Calculated properties

With r²SCAN, we obtain for WNi4Rh [C2/m, No. 12] a net magnetic moment of 0.26 μB per atom.

Calculations on Ti4NbS8 [R-3m, No. 166] with r²SCAN yield a net magnetic moment of 0.03 μB per atom.

Calculations on Ba3Sc2PuO9 [P-3m1, No. 164] with r²SCAN yield a net magnetic moment of 0.13 μB per atom.

With r²SCAN, we obtain for Ba2PuO3 [Cmc21, No. 36] a net magnetic moment of 0.00 μB per atom.

Calculations on NiSiO3 [C2/c, No. 15] with r²SCAN+U yield a net magnetic moment of 0.00 μB per atom.

Calculations on EuNi2PH [Cmcm, No. 63] with r²SCAN yield a net magnetic moment of 0.00 μB per atom.

With r²SCAN, we obtain for Ba4Ir2Ga3 [C2/m] a net magnetic moment of 0.07 μB per atom.

Calculations on ZrMnCuSi2 [I-4m2, No. 119] with r²SCAN yield a net magnetic moment of 0.00 μB per atom.

Calculations on PdIr2F9 [P321] with r²SCAN yield a net magnetic moment of 0.25 μB per atom.

Calculations on Cs5Ac2F12 [C2/m, No. 12] with r²SCAN yield a net magnetic moment of 0.05 μB per atom.

Calculations on La3ZnIn3 [C2/m] with r²SCAN yield a net magnetic moment of 0.06 μB per atom.

Calculations on zinc-blende CoO with r²SCAN+U yield a net magnetic moment of 0.00 μB per atom.

With r²SCAN, we obtain for FeSn2Te2F2 [P-4m2, No. 115] a net magnetic moment of 0.00 μB per atom.

With r²SCAN, we obtain for Tl2PdCr2S6 [C2/m] a net magnetic moment of 0.00 μB per atom.

Calculations on Y10Sn3Te3 [P-62m] with r²SCAN yield a net magnetic moment of 0.19 μB per atom.

With r²SCAN+U+rVV10, we obtain for K3CoBr6 [P21/c, No. 14] a net magnetic moment of 0.00 μB per atom.

With r²SCAN, we obtain for FeCo2Ni9 [P4/mmm, No. 123] a net magnetic moment of 1.14 μB per atom.

Calculations on C10H8AgCuN5O8 [P-1] with r²SCAN+rVV10 yield a net magnetic moment of 0.03 μB per atom.

Calculations on YFe4Si2 [Pnnm] with r²SCAN yield a net magnetic moment of 1.31 μB per atom.

Calculations on MnFeNi14 [P4/mmm, No. 123] with r²SCAN yield a net magnetic moment of 1.04 μB per atom.

Calculations on BaMnGa3 [Pm-3m, No. 221] with r²SCAN yield a net magnetic moment of 0.00 μB per atom.

With r²SCAN+rVV10, we obtain for Ag2Sc2USe6 [C2/m, No. 12] a net magnetic moment of 0.00 μB per atom.

Calculations on Fe3Ge4 [C2/m, No. 12] with r²SCAN yield a net magnetic moment of 0.00 μB per atom.

With r²SCAN+U, we obtain for Li4MnV3(PO4)4 [Pm, No. 6] a net magnetic moment of 0.07 μB per atom.

With r²SCAN+rVV10, we obtain for BiIrF8 [P21/m, No. 11] a net magnetic moment of 0.00 μB per atom.

With r²SCAN+rVV10, we obtain for Ba3GaAs [C2/m, No. 12] a net magnetic moment of 0.00 μB per atom.

With r²SCAN, we obtain for Zr5Co2Pt [I4/mcm, No. 140] a net magnetic moment of 0.00 μB per atom.

Calculations on VInSn4 [P4/mcc, No. 124] with r²SCAN yield a net magnetic moment of 0.00 μB per atom.

Calculations on Cr6GaSi [Pm-3] with r²SCAN yield a net magnetic moment of 0.00 μB per atom.

With r²SCAN+rVV10, we obtain for CrPSe3 [Pnma] a net magnetic moment of 0.60 μB per atom.

Calculations on Cs4FeO3 [P-1, No. 2] with r²SCAN+U+rVV10 yield a net magnetic moment of 0.00 μB per atom.

With r²SCAN, we obtain for SrCo2SbN [Cmcm, No. 63] a net magnetic moment of 0.00 μB per atom.